Computed values

C (carbon) (space group Fd-3m, no. 227), Ir_C center, charge -1, atom: Ir with 13 C at 1.84 to 2.58 Å, part of the defect; r2SCAN ΔSCF (remark: such values missed their lab check, which had only other elements; the frozen core may make Ir's shifts too large); Ir 4f binding energy minus that of iridium substituting for carbon in charge state +1 -3.46 eV; initial-state Ir 4f binding-energy shift with respect to the Ir_C defect with charge +1 -3.46 eV; core-hole screening contribution to the Ir 4f binding-energy shift with respect to substitutional Ir_C with charge +1 0.00 eV
GeO⁺ formation from gas-phase GeOCl (e⁻ + GeOCl → GeO⁺ + Cl + 2e⁻); B2GP-PLYP-D3(BJ)//ωB97X-D3(BJ) (remark: not checked against measurements); thermochemical threshold at 0 K 12.10 eV
Co(CH3C(O)CHC(CH2)O)(acac) adsorbed on Si-terminated CoSi2(111), acac: acetylacetonate; rev-vdW-DF2 (remark: this method missed its lab check); E_form using solid Co and CH4, H2O and H2 gases as references 9.33 eV
gas-phase reaction TiEt → Ti + Et; CCSD(T)//PBE0-D3(BJ) (remark: a ground state's spin is unsure); bond dissociation enthalpy (BDE) at 298 K 172.6 kJ mol⁻¹